Computed values

Compound, Symmetry, Case, Theory, Result
V2MoO7, P-1, -, r²SCAN+U, calculated density 4.17 g/cm³; ΔE vs. competing phases 57 meV atom⁻¹; DOS at E_F 0.05 per eV per atom
Ti2ZnAl, "P4/mmm, tetragonal", (110) surface, DFT-PBEsol, work function 4.03 eV
WTeSe, "P63mc, hexagonal", -, DD-RSH-CAM with spin-orbit coupling, computed band gap E_g 1.12 eV
CdZn2O3, R3m, -, r²SCAN+rVV10, bulk modulus 138 GPa